{"formula": "hexagonal close-packed magnesium", "case": "at p = 4 GPa", "experiment": "Mg (P63/mmc) at ambient pressure: resistivity 3.94 μΩ cm (single crystal, along c, 300 K), electron–phonon coupling constant 0.35; Mg (hcp, P63/mmc) at ambient pressure: resistivity 4.5 μΩ cm (in the basal plane, 293 K)", "xc": "PBEsol", "phonon-limited in-plane resistivity ρab at room temperature [μΩ-cm]": 3.321, "phonon resistivity ρph parallel to c at room temperature [μΩ-cm]": 2.961, "electron-phonon coupling constant λ": 0.194, "electron MFP at room temperature [nm]": 31.47}
{"formula": "hexagonal LaPt5 intermetallic", "sg": "P6/mmm", "xc": "r2SCAN", "phonon-limited in-plane resistivity ρab at room temperature [μΩ-cm]": 32.11, "phonon resistivity ρph parallel to c at room temperature [μΩ-cm]": 14.65, "electron-phonon coupling constant λ": 0.462, "electron MFP at room temperature [nm]": 5.148}
{"formula": "tetragonal NbTaMo intermetallic", "sg": "I4mm", "xc": "r2SCAN", "phonon-limited in-plane resistivity ρab at room temperature [μΩ-cm]": 9.983, "phonon resistivity ρph parallel to c at room temperature [μΩ-cm]": 16.96, "electron-phonon coupling constant λ": 0.539, "electron MFP at room temperature [nm]": 6.908}
{"formula": "bcc tungsten", "case": "biaxial ε∥ = -1%, (111) plane", "experiment": "unstrained W (Im-3m): resistivity 5.5 μΩ cm (bulk value), electron–phonon coupling constant 0.28 (empirical, from tunnelling, Tc and specific heat); unstrained W (body-centered cubic, Im-3m): resistivity 5.5 μΩ cm", "xc": "r2SCAN", "phonon-limited in-plane resistivity ρab at room temperature [μΩ-cm]": 4.793, "phonon resistivity ρph parallel to c at room temperature [μΩ-cm]": 4.923, "electron-phonon coupling constant λ": 0.255, "electron MFP at room temperature [nm]": 19.84}